Relaxed structures from a DFT study of interstitial Cu at the Ga core of the perfect 60° dislocation in GaAs (F-43m)

They can include metastable forms and reference structures, such as a clean host or a free molecule. Learned potentials proposed many of the starting structures, and made any amorphous part.

The defect in the dipole's cell (As288CuGa288, net moment 1 μB), relaxed in r2SCAN:
577
Lattice="18.9511 -19.7375 -0.8986 22.6495 19.7375 0.508 0 0 16.0337" pbc="T T T"
As 24.789 -0.422 -0.205
As 22.999 -3.705 0.014
Ga 18.326 -2.879 0
Ga 25.298 -2.856 0.018
Ga 23.174 -6.167 0.14
As 16.093 -3.755 0.086
As 20.657 -16.857 0.208
Ga 23.035 -16.021 0.206
As 23.194 -13.554 0.235
As 25.607 -10.267 0.23
Ga 20.925 -9.451 0.221
As 20.869 -6.991 0.162
As 27.953 -6.907 0.203
Ga 16.263 -6.196 0.223
As 30.316 -3.408 0.163
Ga 16.124 -16.035 0.262
As 16.275 -13.582 0.324
Ga 25.557 -12.759 0.251
Ga 18.58 -12.74 0.263
As 18.622 -10.285 0.265
Ga 27.951 -9.426 0.27
Ga 30.289 -5.961 0.269
Ga 14.066 -9.483 0.385
As 14.008 -7.062 0.389
Ga 11.643 -3.021 0.415
As 11.138 -0.646 0.387
As 11.783 -10.294 0.511
Ga 32.854 -2.713 0.491
Ga 9.474 -6.373 0.62
As 7.162 -7.055 0.726
As 9.47 -3.99 0.743
As 40.455 -0.438 0.663
As 33.473 -0.297 0.68
Ga 35.898 0.45 0.666
As 36.459 2.867 0.832
Ga 5.176 -2.859 0.876
Ga 1.221 0.444 1.047
Ga 32.134 3.96 1.009
Ga 34.441 7.038 0.959
As 5.72 -0.442 1.072
Ga 8.144 0.331 1.067
As 8.827 2.747 1.138
As 32.13 6.35 1.062
As 29.894 3.124 1.184
As 11.315 6.011 1.25
Ga 29.814 10.275 1.168
Ga 11.357 3.456 1.266
Ga 13.648 6.934 1.326
Ga 27.56 7.072 1.255
As 13.654 9.46 1.272
As 27.522 9.492 1.267
Ga 16.002 10.276 1.348
Ga 25.337 13.582 1.345
Ga 25.43 3.755 1.441
As 18.402 6.155 1.413
As 25.306 6.197 1.37
Ga 20.709 6.983 1.412
As 20.669 9.445 1.38
Ga 22.975 10.281 1.357
As 23.03 12.737 1.381
As 16.067 12.765 1.351
Ga 18.429 13.558 1.394
As 25.51 16.036 1.42
As 14.439 -0.543 1.547
As 16.247 2.839 1.467
As 23.198 2.866 1.522
Ga 18.549 3.689 1.5
As 18.636 16.022 1.457
Ga 21.011 16.865 1.464
Ga 16.666 0.389 1.672
As 21.342 -0.438 1.762
As 28.255 -0.345 1.788
Ga 23.594 0.426 1.752
As 19.509 -3.716 2.026
Ga 21.782 -2.878 1.989
As 26.594 -3.647 2.06
Ga 14.927 -2.93 2.072
Ga 28.938 -2.754 2.111
Ga 30.257 0.906 2.053
Ga 19.542 -16.021 2.218
Ga 22.041 -12.731 2.239
As 22.092 -10.265 2.227
Ga 24.421 -9.447 2.223
As 17.416 -7.015 2.227
As 24.384 -6.971 2.16
Ga 19.693 -6.17 2.158
Ga 26.709 -6.125 2.183
As 17.204 -16.882 2.252
As 19.711 -13.563 2.26
Ga 15.179 -12.732 2.344
As 29.117 -10.308 2.292
Ga 17.481 -9.461 2.275
As 31.471 -6.872 2.299
As 15.197 -10.298 2.374
Ga 12.868 -6.269 2.411
Ga 33.85 -6.113 2.446
As 12.746 -3.856 2.398
Ga 10.637 -9.526 2.539
As 34.012 -3.629 2.489
As 10.612 -7.128 2.597
Ga 36.451 -2.857 2.558
As 36.972 -0.428 2.656
Ga 39.36 0.423 2.663
Ga 6.076 -6.214 2.756
Ga 8.463 -3.098 2.79
Ga 32.562 0.721 2.756
As 6.162 -3.782 2.854
Ga 35.458 3.785 2.859
As 35.538 6.207 2.942
As 2.29 -0.417 3.042
As 33.17 3.076 2.981
As 9.051 -0.73 3.093
Ga 4.665 0.437 3.074
As 5.214 2.866 3.105
Ga 7.659 3.624 3.137
Ga 30.995 7.107 3.093
As 30.964 9.509 3.149
Ga 28.758 3.909 3.204
As 7.762 6.118 3.161
As 28.714 6.313 3.247
Ga 10.139 6.899 3.233
As 12.664 2.709 3.309
Ga 12.484 10.333 3.255
Ga 26.399 10.292 3.293
As 26.43 12.731 3.333
Ga 13.142 0.236 3.429
As 26.592 2.92 3.445
Ga 14.982 3.642 3.426
As 14.874 6.131 3.355
As 21.879 6.162 3.423
Ga 17.203 6.97 3.401
Ga 24.158 7.011 3.378
As 17.178 9.447 3.361
As 24.112 9.458 3.357
Ga 19.508 10.264 3.382
As 19.574 12.729 3.395
Ga 21.905 13.563 3.394
Ga 24.443 16.888 3.438
As 19.758 2.862 3.531
Ga 22.033 3.706 3.51
As 22.107 16.02 3.457
As 17.886 -0.443 3.725
Ga 20.143 0.414 3.723
Ga 27.036 0.504 3.744
As 24.813 -0.426 3.792
As 23.007 -3.703 4.02
Ga 18.325 -2.878 4.007
Ga 25.312 -2.861 4.022
Ga 23.175 -6.166 4.148
As 16.092 -3.755 4.094
As 20.653 -16.858 4.213
Ga 23.033 -16.022 4.212
As 23.193 -13.555 4.242
As 25.606 -10.268 4.237
Ga 20.926 -9.45 4.23
As 20.87 -6.989 4.17
As 27.954 -6.91 4.211
Ga 16.263 -6.196 4.231
As 30.331 -3.421 4.188
Ga 16.127 -16.035 4.271
As 16.277 -13.582 4.333
Ga 25.556 -12.76 4.259
Ga 18.581 -12.74 4.272
As 18.622 -10.285 4.274
Ga 27.951 -9.429 4.277
Ga 30.295 -5.977 4.274
Ga 14.066 -9.484 4.393
As 14.008 -7.062 4.398
Ga 11.643 -3.023 4.424
As 11.138 -0.647 4.394
As 11.783 -10.294 4.52
Ga 32.877 -2.735 4.489
Ga 9.473 -6.375 4.63
As 7.162 -7.059 4.736
As 40.445 -0.437 4.652
As 33.52 -0.319 4.712
Ga 35.928 0.445 4.678
As 9.47 -3.992 4.752
As 36.465 2.868 4.841
Ga 5.177 -2.859 4.883
Ga 1.216 0.443 5.046
Ga 32.135 3.96 5.02
Ga 34.441 7.038 4.968
As 5.72 -0.442 5.079
Ga 8.142 0.33 5.075
As 8.826 2.746 5.146
As 32.13 6.349 5.074
As 29.9 3.104 5.19
Ga 29.814 10.27 5.178
Ga 11.356 3.455 5.274
As 11.314 6.009 5.258
Ga 13.648 6.932 5.335
Ga 27.571 7.048 5.284
As 13.654 9.455 5.281
As 27.526 9.475 5.285
Ga 25.336 13.585 5.35
Ga 25.448 3.746 5.446
As 18.4 6.155 5.42
As 25.311 6.188 5.378
Ga 20.707 6.983 5.419
As 20.668 9.444 5.387
Ga 16 10.276 5.354
Ga 22.973 10.28 5.366
As 23.031 12.736 5.389
As 16.063 12.764 5.354
Ga 18.425 13.558 5.399
As 25.512 16.037 5.425
As 16.244 2.839 5.475
As 23.21 2.864 5.529
Ga 18.546 3.689 5.507
As 18.626 16.022 5.453
Ga 21.004 16.865 5.466
As 14.437 -0.544 5.555
Ga 16.663 0.389 5.68
As 21.353 -0.436 5.764
As 28.264 -0.349 5.803
Ga 23.61 0.424 5.753
As 19.508 -3.715 6.031
Ga 21.781 -2.878 5.991
As 26.595 -3.648 6.07
Ga 14.926 -2.93 6.08
Ga 28.941 -2.759 6.122
Ga 30.276 0.887 6.078
Ga 19.547 -16.019 6.226
Ga 22.043 -12.73 6.247
As 22.093 -10.265 6.236
Ga 24.422 -9.447 6.231
As 17.416 -7.015 6.235
As 24.384 -6.971 6.168
Ga 19.693 -6.17 6.166
Ga 26.71 -6.127 6.19
As 17.211 -16.879 6.26
As 19.714 -13.561 6.268
As 29.117 -10.309 6.3
Ga 17.481 -9.46 6.283
As 31.472 -6.874 6.31
Ga 15.181 -12.731 6.352
As 15.197 -10.298 6.382
Ga 12.866 -6.27 6.42
As 12.746 -3.857 6.407
Ga 10.635 -9.53 6.548
Ga 33.853 -6.121 6.453
As 34.019 -3.638 6.499
As 10.611 -7.131 6.607
Ga 36.462 -2.864 6.565
As 37.013 -0.438 6.655
Ga 39.388 0.424 6.666
Ga 6.075 -6.212 6.763
Ga 8.462 -3.097 6.799
Ga 32.588 0.726 6.757
As 6.161 -3.78 6.863
Ga 35.463 3.788 6.865
As 2.29 -0.416 7.042
As 33.174 3.079 6.993
As 35.539 6.208 6.951
As 9.051 -0.729 7.101
Ga 4.664 0.438 7.079
As 5.213 2.866 7.112
Ga 7.659 3.625 7.144
Ga 30.993 7.099 7.107
As 7.762 6.118 7.168
Ga 10.139 6.898 7.241
As 30.963 9.502 7.16
As 12.664 2.709 7.318
Ga 28.798 3.835 7.265
As 28.73 6.26 7.273
Ga 12.484 10.331 7.264
Ga 26.393 10.302 7.294
As 26.426 12.738 7.338
Ga 13.141 0.236 7.437
Ga 14.981 3.642 7.435
As 14.873 6.131 7.365
As 21.877 6.161 7.429
Ga 17.202 6.969 7.409
Ga 24.157 7.004 7.384
As 17.178 9.447 7.368
As 24.111 9.454 7.363
Ga 19.508 10.264 7.389
As 19.575 12.729 7.399
Ga 21.905 13.564 7.4
Ga 24.445 16.889 7.442
As 19.758 2.86 7.536
As 26.596 2.919 7.461
Ga 22.034 3.705 7.514
As 22.109 16.022 7.457
As 17.886 -0.445 7.729
Ga 20.143 0.412 7.724
As 24.811 -0.427 7.798
Ga 27.032 0.51 7.756
As 22.996 -3.706 8.024
Ga 18.325 -2.88 8.014
Ga 25.296 -2.864 8.022
As 16.092 -3.757 8.102
As 20.66 -16.856 8.22
Ga 23.037 -16.021 8.22
As 25.608 -10.267 8.246
Ga 20.926 -9.45 8.238
As 20.868 -6.991 8.179
As 27.954 -6.908 8.22
Ga 16.261 -6.198 8.239
Ga 23.174 -6.168 8.155
As 30.32 -3.415 8.205
Ga 16.137 -16.031 8.279
As 16.28 -13.579 8.341
As 23.195 -13.554 8.25
Ga 25.558 -12.759 8.267
Ga 18.584 -12.739 8.28
As 18.623 -10.284 8.282
Ga 27.952 -9.427 8.284
Ga 30.292 -5.968 8.277
Ga 14.062 -9.489 8.402
As 14.006 -7.066 8.406
Ga 11.643 -3.022 8.432
As 11.137 -0.647 8.403
As 11.779 -10.303 8.529
Ga 32.874 -2.745 8.493
Ga 9.473 -6.375 8.638
As 7.161 -7.056 8.743
As 40.469 -0.438 8.656
As 33.585 -0.341 8.677
Ga 35.986 0.448 8.667
As 9.47 -3.991 8.76
As 36.474 2.872 8.847
Ga 5.175 -2.857 8.891
Ga 32.115 3.936 9.031
Ga 34.434 7.026 8.979
As 5.717 -0.44 9.088
Ga 8.141 0.332 9.083
Ga 1.231 0.445 9.053
As 32.121 6.329 9.088
As 8.825 2.747 9.155
Ga 29.811 10.273 9.184
As 29.929 2.979 9.277
Ga 11.356 3.456 9.283
As 11.314 6.011 9.268
Ga 13.648 6.934 9.346
Ga 27.56 7.066 9.271
As 13.655 9.46 9.292
As 27.52 9.487 9.28
As 18.401 6.155 9.428
As 25.309 6.184 9.383
Ga 20.707 6.983 9.427
As 20.668 9.445 9.395
Ga 16.004 10.273 9.363
Ga 22.973 10.281 9.372
As 23.029 12.738 9.396
As 16.071 12.761 9.359
Ga 18.433 13.554 9.406
Ga 25.334 13.587 9.358
As 25.508 16.039 9.434
As 16.246 2.838 9.482
As 23.202 2.863 9.534
Ga 18.548 3.688 9.514
Ga 25.442 3.738 9.463
As 18.647 16.017 9.453
Ga 21.02 16.865 9.471
As 14.439 -0.544 9.563
Ga 16.666 0.388 9.687
As 21.342 -0.44 9.767
As 28.228 -0.337 9.815
Ga 23.595 0.422 9.754
As 19.506 -3.718 10.04
Ga 21.779 -2.88 10.001
As 26.558 -3.655 10.07
Ga 14.927 -2.93 10.088
Ga 28.873 -2.732 10.101
Ga 19.556 -16.017 10.234
As 22.093 -10.265 10.245
Ga 24.422 -9.448 10.24
As 17.414 -7.016 10.243
As 24.381 -6.975 10.177
Ga 19.691 -6.172 10.175
Ga 26.703 -6.126 10.196
As 17.222 -16.875 10.268
As 19.717 -13.56 10.277
Ga 22.046 -12.73 10.256
As 29.118 -10.301 10.309
Ga 17.48 -9.462 10.291
As 31.483 -6.854 10.311
Ga 30.306 0.734 10.294
Ga 15.18 -12.734 10.36
As 15.195 -10.3 10.391
Ga 12.867 -6.269 10.428
As 12.746 -3.856 10.415
Ga 33.871 -6.127 10.462
As 34.06 -3.644 10.483
Ga 10.635 -9.528 10.556
As 10.611 -7.129 10.614
Ga 36.498 -2.867 10.565
As 37.056 -0.442 10.648
Ga 39.419 0.426 10.669
Ga 32.784 0.708 10.733
Ga 6.074 -6.212 10.771
Ga 8.462 -3.097 10.807
As 6.16 -3.779 10.87
Ga 35.468 3.779 10.876
As 33.164 3.087 11.013
As 35.536 6.202 10.961
As 9.051 -0.729 11.109
As 2.287 -0.414 11.058
Ga 4.663 0.438 11.091
As 5.214 2.868 11.122
Ga 30.982 7.105 11.111
Ga 7.659 3.626 11.154
Ga 28.77 3.896 11.232
As 7.764 6.121 11.178
As 30.962 9.508 11.165
As 12.665 2.709 11.326
As 28.705 6.305 11.258
Ga 10.141 6.901 11.251
Ga 12.486 10.337 11.277
Ga 26.394 10.299 11.301
As 26.426 12.737 11.346
Ga 13.142 0.236 11.445
Ga 14.983 3.641 11.443
As 14.875 6.13 11.373
As 21.878 6.16 11.437
Ga 17.204 6.969 11.418
Ga 24.157 7.007 11.389
As 17.179 9.447 11.378
As 24.11 9.456 11.369
Ga 19.51 10.264 11.399
As 19.576 12.73 11.411
Ga 21.905 13.565 11.41
As 19.757 2.86 11.544
As 26.596 2.907 11.465
Ga 22.031 3.704 11.522
As 22.107 16.024 11.472
Ga 24.443 16.891 11.454
As 17.888 -0.445 11.739
Ga 20.146 0.412 11.734
As 24.77 -0.432 11.804
Ga 26.992 0.476 11.781
As 22.992 -3.71 12.037
Ga 18.326 -2.88 12.024
Ga 25.289 -2.862 12.039
Cu 31.261 -0.911 12.007
As 16.093 -3.756 12.111
As 20.659 -16.856 12.233
Ga 23.038 -16.019 12.231
Ga 20.926 -9.45 12.246
As 20.866 -6.992 12.187
As 27.965 -6.876 12.228
Ga 16.262 -6.197 12.248
Ga 23.171 -6.17 12.165
As 30.287 -3.247 12.175
Ga 16.154 -16.018 12.288
As 16.285 -13.571 12.35
As 23.198 -13.551 12.26
Ga 25.562 -12.753 12.276
Ga 18.588 -12.735 12.289
As 18.623 -10.282 12.291
As 25.613 -10.258 12.255
Ga 27.961 -9.412 12.294
Ga 30.324 -5.95 12.285
Ga 14.064 -9.486 12.41
As 14.007 -7.064 12.414
Ga 11.643 -3.021 12.44
As 11.137 -0.646 12.412
As 11.781 -10.297 12.536
Ga 33.084 -2.699 12.511
Ga 9.473 -6.374 12.646
As 40.453 -0.434 12.683
Ga 36.105 0.474 12.674
As 7.161 -7.055 12.751
As 9.47 -3.991 12.768
As 33.712 -0.297 12.764
Ga 5.176 -2.857 12.9
As 36.496 2.896 12.86
Ga 34.436 7.034 12.987
As 5.719 -0.441 13.097
Ga 8.143 0.332 13.092
Ga 1.222 0.445 13.071
Ga 32.101 3.959 13.057
As 32.122 6.349 13.089
As 8.827 2.748 13.163
As 29.875 3.094 13.217
Ga 29.812 10.274 13.192
Ga 11.357 3.456 13.292
As 11.315 6.011 13.276
Ga 27.558 7.069 13.283
As 13.657 9.459 13.299
As 27.52 9.49 13.291
As 18.402 6.155 13.437
As 25.306 6.189 13.39
Ga 13.65 6.932 13.353
Ga 20.708 6.983 13.435
As 20.669 9.445 13.404
Ga 16.005 10.274 13.374
Ga 22.974 10.281 13.381
As 23.03 12.738 13.405
As 16.071 12.763 13.376
Ga 18.433 13.557 13.419
Ga 25.335 13.586 13.367
As 25.509 16.039 13.443
As 16.246 2.838 13.491
As 23.2 2.863 13.544
Ga 18.549 3.688 13.523
Ga 25.437 3.744 13.452
As 18.637 16.022 13.478
Ga 21.013 16.868 13.487
As 14.44 -0.543 13.572
Ga 30.309 0.736 13.611
Ga 16.667 0.388 13.696
As 21.341 -0.439 13.784
Ga 23.594 0.423 13.776
As 28.18 -0.314 13.857
Ga 21.779 -2.879 14.013
As 19.507 -3.717 14.051
As 26.568 -3.65 14.088
Ga 14.927 -2.93 14.097
Ga 28.877 -2.696 14.138
Ga 19.551 -16.018 14.246
Ga 24.422 -9.447 14.249
As 24.382 -6.973 14.184
Ga 19.691 -6.171 14.184
Ga 26.705 -6.122 14.212
As 17.216 -16.877 14.282
As 19.715 -13.561 14.286
Ga 22.045 -12.73 14.265
As 22.093 -10.265 14.253
As 29.118 -10.302 14.317
Ga 17.479 -9.462 14.3
As 17.415 -7.016 14.252
As 31.477 -6.853 14.331
Ga 15.177 -12.735 14.369
As 15.195 -10.3 14.399
Ga 12.867 -6.269 14.436
As 12.746 -3.856 14.424
Ga 33.862 -6.12 14.474
Ga 10.635 -9.527 14.564
As 10.611 -7.128 14.622
As 34.041 -3.637 14.557
Ga 36.479 -2.859 14.593
As 37.016 -0.433 14.713
Ga 39.393 0.426 14.704
Ga 32.504 0.701 14.715
Ga 6.075 -6.212 14.78
Ga 8.462 -3.097 14.815
As 6.161 -3.78 14.879
Ga 35.444 3.775 14.886
As 33.153 3.054 15.004
As 35.534 6.2 14.966
As 9.052 -0.729 15.118
As 2.288 -0.416 15.069
Ga 4.664 0.437 15.1
As 5.214 2.867 15.131
Ga 30.984 7.107 15.119
Ga 7.66 3.626 15.162
Ga 28.754 3.884 15.229
As 7.763 6.12 15.186
As 30.962 9.509 15.174
As 12.665 2.709 15.335
As 28.709 6.297 15.269
Ga 10.141 6.901 15.258
Ga 12.484 10.338 15.278
Ga 26.394 10.303 15.311
As 14.876 6.13 15.381
As 21.877 6.162 15.447
Ga 17.205 6.969 15.427
Ga 24.157 7.008 15.398
As 17.18 9.447 15.388
As 24.111 9.457 15.379
Ga 19.51 10.264 15.408
As 19.576 12.73 15.422
As 26.427 12.739 15.355
Ga 21.906 13.565 15.419
Ga 13.143 0.236 15.454
As 26.573 2.936 15.479
Ga 14.984 3.641 15.452
Ga 22.032 3.706 15.531
As 22.107 16.023 15.482
Ga 24.444 16.888 15.464
As 19.757 2.861 15.554
As 17.886 -0.444 15.75
Ga 20.143 0.413 15.747
Ga 26.998 0.53 15.793
